MoO2Cl2/SiH3CH3 thermal ALD of MoSi2 on Mo/Si-terminated tetragonal MoSi2(110), doses: 10 Pa for 2 s then 100 Pa for 10 s, with 5 s purges by a mean-field microkinetic model on r2SCAN+rVV10//rev-vdW-DF2 (worse than guessing on published processes) (remark: this model missed its lab check; saturation is unsure, as dense layers rebuild the surface; no growth of MoSi2, with solid SiO2 favoured; that may be false, as this functional puts deposition too far uphill; a gap in growth may be false, as a full layer can jam in the model) -> net Mo GPC at 400 °C 0.00 atoms/nm², net Si GPC at 400 °C 0.00 atoms/nm²